DFT results

Sr2IrAl (R3m)
functional: r2SCAN+rVV10
current spin polarization (I_maj − I_min)/(I_maj + I_min): 0.00 %
vF (rms): 4.82 10⁵ m/s
minimum directional plasma frequency: 2.86 eV
resistivity–mean free path product: 21.9 10⁻¹⁶ Ω m²
resistivity–mean free path product along the most favorable axis: 20.1 10⁻¹⁶ Ω m²
ρλ along the worst axis: 26.8 10⁻¹⁶ Ω m²

Fe13Ga3 (Amm2)
functional: phonons alone in PBEsol, with the spins held in order, at 300 K
mean free path of conduction electrons at 300 K limited by lattice vibrations alone: 8.3 nm
phonon-limited electrical resistivity at 300 K: 27.44 μΩ-cm